Simulation summary

crystal & symmetry & system & method & result \\
\hline
Br5 Cs1 In1 Rb1 & #47 & - & r2SCAN meta-GGA & volume 40.4 Å³ per atom \\
Y5Sc3 & P4mm & neutral Y interstitial, 32-atom cell & r2SCAN meta-GGA & largest shift of a host atom 2.390 Å \\
1T-TaS2 & P-3m1 & - & TASK & density of states within about 0.4 eV of the Fermi level 0.438 states/eV per atom \\
ordered Ba$_{0.375}$Sr$_{0.625}$S & #38 & - & MACE-MPA-0 (machine-learned potential) & bulk modulus 43 GPa \\
Zr4CoNi & I422 & - & DFT-LDA & density of states within about 0.4 eV of the Fermi level 1.219 states/eV per atom \\
ordered Al$_{0.4}$Ga$_{0.6}$P$_{0.4}$As$_{0.6}$ & #8 & - & r2SCAN0 & calculated band gap 2.86 eV \\
wolframite-type InVO$_{4}$ & - & Pb incorporated on the In sublattice, 1 in 4 & HSE06 hybrid DFT & calculated widest gap near the Fermi level 1.574 eV; calculated gap between filled and empty levels 0.000 eV \\
Co3AgCu2 & Pm & - & r2SCAN meta-GGA & density of states within about 0.4 eV of the Fermi level 0.660 states/eV per atom; spin polarisation near the Fermi level -58.33 %; shear modulus (Hill average) 43.98 GPa; Young's modulus (Hill average) 120.8 GPa; largest spin moment on one atom 1.984 μB; Poisson's ratio (Hill average) 0.373 \\